First-principles data

With AM05, we obtain for the (100) surface of RhAg2F8 (C2/m) (4.8 Å film) a near-Fermi-level density of states (DOS, window half-width ≈ 0.2 eV) of 0.775 states/eV per atom, a spin polarisation of the electronic states near the Fermi level of -56.72 % and a largest local spin magnetic moment μ_spin of 1.050 μ_B. With PBEsol, we obtain for Ca4GaP (P4/mmm) a ΔHf of -0.62 eV per atom.